DFT results

formula  space group  system  functional  result
ZnAl2SnN4  P-42m  (101) surface  r²SCAN  specific surface energy 2.85 J m-2
HgCd$_{3}$Se$_{4}$  P$\bar{4}$3m  temperature: 300, mass of: Hg, mass: 65.4  Boltzmann equation in r2SCAN+rVV10, with Hg's mass set to 65.4  directionally averaged κ$_{L}$ at room temperature from the r2SCAN phonon BTE with one element's mass altered 1.91 W/m·K; maximum directional κ$_{L}$ at room temperature from the r2SCAN phonon Boltzmann transport equation with one element's mass modified 1.91 W/m·K; r2SCAN BTE phonon thermal conductivity κ$_{ph}$ in the direction of poorest heat conduction at room temperature, with one element assigned a different mass 1.91 W/m·K; lattice thermal conductivity anisotropy κ$_{max}$/κ$_{min}$ at room temperature with one element's mass changed (BTE, r2SCAN) 1.00; mean phonon thermal conductivity of the isotopically pure crystal at room temperature from the Boltzmann transport equation in r2SCAN, with the mass of one element altered 1.92 W/m·K; average phonon linewidth-to-frequency ratio at room temperature from the r2SCAN Boltzmann transport equation with the mass of one element modified 5.05 %
WCoSn  F$\bar{4}$3m  -  r²SCAN  √⟨v_F²⟩ 1.85 10⁵ m/s; Drude plasma frequency for E ∥ a 2.91 eV; ω$_{p}$,b 2.91 eV; ω$_{p}$ (E ∥ c) 2.91 eV
Mg$_{5}$Zn(NO$_{3}$)(OH)$_{7}$F$_{4}$  P2$_{1}$  -  r²SCAN  formation energy -2.01 eV per atom
Nb$_{4}$CAs$_{3}$  P6$_{3}$/mmc  -  r²SCAN  average volume per atom 16.0 Å³ per atom
cristobalite-type BPO$_{4}$  -  temperature: 300  HSE06  component of the lattice thermal conductivity tensor along c at room temperature (DFT-HSE06, BTE) 42.94 W/m·K
BaGeAs$_{2}$  I$\bar{4}$2d  -  HSE06+D3  formation energy -0.71 eV per atom
Rb$_{3}$TlNd$_{4}$Te$_{8}$  R$\bar{3}$m  -  r2SCAN+rVV10  formation energy -1.56 eV per atom